First-principles data

crystal & space group & case & functional & remark & result \\
\hline
low-density a-InGaZnO$_{4}$ (ρ = 4.75 g/cm³) & - & Zn atom (bonded to 5 O; to 4 O without the defect; 3.89 Å from the defect) at interstitial H (charge -1; as H on metal; nearest metals Ga at 1.6 Å, Zn at 2.4 Å, Ga at 3.3 Å, Zn at 3.4 Å and Zn at 3.5 Å) & r²SCAN & not checked against measurements; a learned potential made the glass; usually not the lowest form at this charge; without the cell's charged background, about 0.2 eV higher per unit of positive charge; with the core hole its sign may differ & initial-state Zn 1s core-level binding energy shift relative to the Zn average in the defect-free film -0.36 eV; ΔE$_{B}$(Zn 1s, initial state) with respect to the same site in the defect-free cell -0.59 eV \\
alpha-aluminum oxide & - & $\mathrm{Va_{Al}}$, net magnetization 2 μB (q = +1), 3 μB (q = 0), metastable geometry for q = +1 & HISS & may be a broken-symmetry spin state; the spin is unsure; the carrier changes its orbital on the way; such barriers missed their lab check, and real ones can be far lower & classical hole-capture energy barrier from the crossing of the configuration-coordinate curves, initial charge 0 0.00 eV; Marcus-theory energy barrier to hole capture, initial charge 0 0.00 eV \\
a free-standing (100) film of 8 cation layers cut from tetragonal (P42/nmc) HfO2 & - & indexed on a 3.6 × 3.6 × 5.2 Å cell, in-plane lattice relaxed, with areas as cut, bare & r²SCAN+rVV10 & not checked against measurements; the film left that phase as it relaxed, and what it became depends on the search & effective coordination number in cation layer 1 from the surface, averaged over both faces 5.9; effective coordination number in cation layer 2 from the surface, averaged over both faces 6.7; effective coordination number in cation layer 3 from the surface, averaged over both faces 6.6; effective coordination number in cation layer 4 from the surface, averaged over both faces 6.6 \\
TiN (titanium nitride) & Fm$\bar{3}$m, #225 & He at a vacancy trap on the Ti sublattice, helium with 6 N in its first coordination shell & r²SCAN & - & He Bader charge -0.06 e; He Bader volume 4.8 Å^3 \\
[MoO$_{2}$(H$_{2}$O)$_{4}$]²⁺(aq) ⇌ [MoO$_{2}$(OH)(H$_{2}$O)$_{3}$]⁺(aq) + H⁺(aq) & - & - & ωB97M-V/SMD//B3LYP-D4 with 12 explicit outer waters plus a DLPNO-CCSD(T) correction found without them & the same calculation in ωB97M-V/SMD missed its lab check; the method's mean absolute error on like measurements is 1.9 log units & −log₁₀ K$_{a}$ (T = 25 °C) -1.8 \\
H$_{3}$O⁺-mediated In–Sb bond hydrolysis in In(OH)$_{2}$(H$_{2}$O)–SbH$_{2}$ (InSb cluster model) in aqueous solution & - & 1 M etchant, +3 explicit H2O, hydrolytic cleavage & r²SCAN-D4/SMD//B3LYP-D4 & this method missed its lab check; includes the metal's uptake of water; the metal may hold too few waters & relative Gibbs energy of the pre-reactive complex (25 °C, separated reactants as zero) -38.6 kJ/mol; Gibbs energy of the first transition state relative to the separated reactants (3 H transfers, 25 °C) 77.1 kJ/mol; Gibbs energy of the reaction intermediate referenced to the infinitely separated reactants (bond still intact, nothing newly coordinated to the metal except water, 25 °C) 41.3 kJ/mol; G(TS2) − G(separated reactants) for the In–Sb bond-breaking step at 25 °C 61.8 kJ/mol; Gibbs energy ΔG of the post-reactive complex relative to the reactants at infinite separation (25 °C) 34.0 kJ/mol \\
rhombohedral antimony(III) telluride & - & $\mathrm{La_{Sb}}$, using elemental reference phases for the atomic chemical potentials & rev-vdW-DF2 with HSE06 band edges & an unsure finite-size correction; not checked against measurements & midgap formation energy -3.06 eV; q minimizing the formation energy E$_{f}$(q) at E$_{F}$ = E$_{g}$/2 above the VBM 0.00 e \\
[ReO$_{3}$F(H$_{2}$O)$_{2}$]⁰(aq) & - & distorted octahedral coordination, spin singlet & B3LYP-D4/C-PCM with no outer waters & - & highest harmonic vibrational frequency 3805 cm⁻¹ \\
aqueous cleavage of the Ge-Si bond of Ge(OSiH3)2(SiH3)-SiH3 (a cluster model of SiGe under its native oxide) by F⁻ & - & 1 M etchant, 3 more waters treated explicitly, associative channel & ωB97M-V/SMD//B3LYP-D4 & this method missed its lab check; B3LYP-D4 and ωB97M-V disagree, so the saddle may be misplaced; ωB97M-V's barriers for Ge and SiGe are far above those from measured etch rates & Δ‡G at 25 °C (greatest increase from the reactants or any preceding local minimum) 130.3 kJ/mol; log10(k$_{Eyring}$/s⁻¹) per bond at 25 °C with 1 mol/L etchant -10.0; log_10 of the second-order transition-state theory rate constant per bond in M⁻¹ s⁻¹ (25 °C, dilute limit) -10.0 \\
gas-phase reaction Y(OtBu)3 → Y(OH)(OtBu)2 + Me2C=CH2 & - & - & transition-state theory on ωB97M-V//PBE0-D3(BJ) & not checked against measurements & common logarithm of the unimolecular rate coefficient in the high-pressure limit (s⁻¹), 200 °C -17.6; common logarithm of the unimolecular rate coefficient in the high-pressure limit (s⁻¹), 300 °C -12.2; common logarithm of the unimolecular rate coefficient in the high-pressure limit (s⁻¹), 400 °C -8.5 \\
amorphous indium gallium zinc oxide with an atomic ratio of In:Ga:Zn = 4:1:1 & - & O atom (bonded to 2 In and 2 Zn; 3.23 Å from the defect) at an O vacancy (charge 0; the missing O was bonded to 3 In and 1 Zn; nearest metals In at 1.7 Å, In at 2.1 Å, Zn at 2.3 Å, In at 2.4 Å and Zn at 3.3 Å) & LAK on r²SCAN geometries & such values missed their lab check; a learned potential made the glass; it may ionize in a larger cell & NQCC C_Q for ¹⁷O -2.06 MHz \\
gas-phase dissociative electron attachment e⁻ + CH2NMe2 → MeN=CH2 + CH3⁻ & - & parent molecule: dimethylaminomethyl radical & PBE0-D3(BJ)//ωB97X-D3(BJ) & not checked against measurements & thermodynamic threshold (T = 0 K) 1.08 eV \\
hydrogen-covered silicon (001) 2×1 surface & - & reaction H* + H* → H2(g) (recombinative desorption) with one atom from each of two neighbouring top atoms that aren't dimerised (GeH-H and GeH-H), 2.36 nm² supercell & HSE06-D3(BJ)//r²SCAN+rVV10 & r2SCAN+rVV10 missed its lab check on barriers; a lower path may exist & activation energy E$_{a}$ 2.17 eV; barrier for the back reaction of the adsorbed products 2.26 eV \\
monoclinic (P21/c) Hf0.5Zr0.5O2 with Sn on 6.25% of the cation sites & - & stress-free, one quasi-random Hf15Zr15Sn2O64 cell & LDA & not checked against measurements & E − E_Pca2_1 -38.9 meV per formula unit \\
gas-phase reaction MoCl3(OiPr)2 → MoCl3(OiPr) + OiPr & - & - & ωB97M-V//PBE0-D3(BJ) & not checked against measurements; unsure, as CCSD(T) disagrees & BDE_298 255.8 kJ/mol; reaction Gibbs energy, Δ$_{r}$G, at T = 298 K and p = 1 bar 194 kJ/mol; reaction Gibbs energy, Δ$_{r}$G, at T = 500 K and p = 1 bar 152 kJ/mol; reaction Gibbs energy, Δ$_{r}$G, at T = 700 K and p = 1 bar 109 kJ/mol \\
SiO$_{2}$(101) surface in the α-cristobalite phase with a silanol number of 4.9 OH/nm² (single silanols) & - & etch step (*O)3HfF + H2O(g) → (*O)2HfF(OH)···*OH (H2O adding across the Hf-O back bond; Hf in place of the reacting Si atom), cell area 1.63 nm² & HSE06-D3(BJ)//r²SCAN+rVV10 & r2SCAN+rVV10 missed its lab check on barriers & ΔE‡ relative to the adsorbed reactants 0.85 eV; transition-state energy relative to the separated reactants -0.16 eV; backward activation energy E$_{a}$,b 0.13 eV \\